Simulation summary

Crystal & Symmetry & Case & Method & Remark & Result \\
\hline
titanium & P63/mmc & Zn dissolved & RPBE on r2SCAN geometries & the same calculation in r2SCAN missed its lab check & activation energy for interstitial diffusion at equilibrium, referenced to the most stable site 2.76 eV \\
fluorinated wurtzite ZnO(10-10) with 11.9 F per nm² & - & F atom (in C5HF6O2; bonded to C; one of 6 alike) of reacted hexafluoroacetylacetone (enol) (split into C5HF6O2 (on Zn) and H (on O)), surface coverage 0.75 nm⁻² & PBEsol ΔSCF on r2SCAN+rVV10 geometries & its lab check passed, but had no case like this; the surface is metastable, as it has a lower form; other products may be lower & EB(F 1s) (adsorbate-free surface E_vac = 0, calibrated to one experimental line) 693.80 eV \\
S_Si defect 0.4 Å beneath the Sc-terminated (010) surface of ScSi & - & axes labelled so that c < a < b, relaxed S sits off its lattice site & RPBE on rescaled rev-vdW-DF2 geometries & the same calculation in rev-vdW-DF2 missed its lab check on pure metals & E_f(S_Si) referenced to H2S(g) − H2(g) and solid Si -1.37 eV \\
the reactant complex of the gas-phase ligand exchange PtF6 + BCl3 → PtClF5 + BCl2F & - & triplet & r2SCAN-D4//ωB97X-D3(BJ) & not checked against measurements; strong spin-orbit coupling is left out & enthalpy relative to the separated reactants at 298 K -54.2 kJ mol⁻¹ \\
Me3SiNMe2 on the clean IrO2(110) surface & - & adsorbed without dissociation, 0.83/nm² & r2SCAN+rVV10 & distant slab atoms move, so it may depend on the cell's size; the thin slab distorts; at best metastable, as a reacted form is lower in r2SCAN+rVV10 & net Bader charge of the adsorbate 0.43 e; Δφ upon adsorption -1.49 eV \\
gas-phase ion-pair formation e⁻ + ScH(tBu)2 → ScH(tBu)⁺ + tBu⁻ + e⁻ & - & - & PBE0-D3(BJ)//ωB97X-D3(BJ) & not checked against measurements & thermochemical threshold Eth(0 K) 8.29 eV \\
Si0.5Ge0.5(100)-(2×1), with one Cl on each dimer atom & - & etch step H(g) → H (on the site's neighbour Ge), with the surface's Si-Ge parted (the first reaction of H• near the Si-Ge back bond of (*Ge)2SiCl2; once the site has reacted with 1 Cl2), near the site: one Ge that starts bonded to Si at 2.37, Si at 2.39, Si at 2.42 and Ge at 2.47 Å, 1.22 nm² cell & RPBE//r2SCAN+rVV10 & r2SCAN+rVV10 missed its lab check on barriers; another bond may react more easily; includes the strain of a crowded layer; one random arrangement of the alloy; semilocal DFT tends to lower or remove radicals' barriers; the saddle may be that of another motion & Ea (from the adsorbed state) 0.14 eV; saddle-point energy relative to the separated-reactant asymptote 0.25 eV; reverse barrier 1.26 eV; overall Ea (max. rise from any state to a later state) 0.25 eV \\
non-crystalline In–Ga–Zn oxide with [In]:[Ga]:[Zn] = 2:3:1 & - & Ga atom (bonded to 4 O; 2.61 Å from the defect) at interstitial H (charge -1; as a hydroxyl; nearest metals Zn at 2.3 Å, Zn at 2.4 Å, Ga at 2.5 Å, Ga at 2.6 Å and Zn at 2.7 Å) & HSE06 on r2SCAN geometries & such values missed their lab check; a learned potential made the glass; metals trap two of the electrons, and in HSE06 such forms are almost never as stable as charge +1; the sign means little, as η is near 1 & quadrupole interaction constant C_Q of the ⁷¹Ga nucleus 6.1 MHz \\
adsorbed Ni(CH3)Cl + adsorbed H → adsorbed NiCl + adsorbed CH4 on Al-terminated NiAl(100) & - & - & harmonic transition-state theory on rev-vdW-DF2 & this method missed its lab check on barriers & log10 of the forward rate constant in site⁻¹ s⁻¹ at 200 °C and unit coverages 1.6; log10 of the forward rate constant in site⁻¹ s⁻¹ at 300 °C and unit coverages 3.7; log10 of the forward rate constant in site⁻¹ s⁻¹ at 400 °C and unit coverages 5.2; log10 of the reverse rate constant in s⁻¹ at 300 °C, per site at unit coverages 6.0 \\
(CH3)2NNH2(ad) → CH3N(CH2)NH2(ad) + H(ad) on EtCp/Rh(111) (EtCp precoverage 1.9 × 10¹⁴ cm⁻²) & - & surface cell area 1.57 nm² & optB88-vdW//rev-vdW-DF2 & the same calculation in rev-vdW-DF2 missed its lab check on clean surfaces' barriers; any barrier to entering the layer is left out & TS energy vs. gas-phase reactant -0.43 eV \\
IrSi & Pnma & Mo on Si's site, rich limits set by the pure elements or spontaneous vacancies, ignoring other compounds & r²SCAN & not checked against measurements & solution energy of Mo under Ir-rich conditions, relative to bulk Mo 1.05 eV; solution energy of Mo under Si-rich conditions, relative to bulk Mo 2.52 eV \\
adatom on Co(0001) & - & reaction Co* + 2 HCOOH(g) → Co(HCOO)2(g) + H2(g) at the added Co atom (originally bonded to 3 Co), 1.31 nm² surface cell & r2SCAN+rVV10 & not checked against measurements & overall energy of reaction per atom etched 0.42 eV \\